| Crystal | Symmetry | Case | Method | Remark | Result |
|---|---|---|---|---|---|
| corundum (Al$_2$O$_3$) | - | Nb dopant on an Al site, in the q = +2 charge state | r2SCAN meta-GGA | - | on-site IFC of Nb (softest axis) 30.6 eV/Å²; intermediate principal value of the onsite force-constant tensor Φ$_{ii}$ of the niobium atom 39.6 eV/Å²; Nb self-force constant along the stiffest principal axis 39.6 eV/Å² |
| diamond (C) | - | substitutional Nb impurity, q = +1, Nb displaced from the lattice site after relaxation | r2SCAN meta-GGA | - | on-site IFC of Nb (softest axis) 32.5 eV/Å²; intermediate principal value of the onsite force-constant tensor Φ$_{ii}$ of the niobium atom 68.9 eV/Å²; Nb self-force constant along the stiffest principal axis 68.9 eV/Å² |
| wurtzite ZnO | - | Nb dopant on a Zn site, in the q = +3 charge state | r2SCAN meta-GGA | - | on-site IFC of Nb (softest axis) 37.4 eV/Å²; intermediate principal value of the onsite force-constant tensor Φ$_{ii}$ of the niobium atom 43.2 eV/Å²; Nb self-force constant along the stiffest principal axis 43.2 eV/Å² |
| ZnInGaO$_4$ | R3m | Nb dopant on a Zn site, ordered structure, +3 charge state | HSE06 hybrid DFT | its small supercell probably lowers the symmetry | on-site IFC of Nb (softest axis) 35.8 eV/Å²; intermediate principal value of the onsite force-constant tensor Φ$_{ii}$ of the niobium atom 47.4 eV/Å²; Nb self-force constant along the stiffest principal axis 47.5 eV/Å² |
| zinc-blende GeSi | F$\bar{4}$3m | Nb dopant on a Si site, ordered model, q = -1, spin moment 2 μ$_B$ | HSE06 hybrid DFT | from a small supercell, whose images affect the defect strongly | direction-independent on-site spring constant k of niobium 14.1 eV/Å² |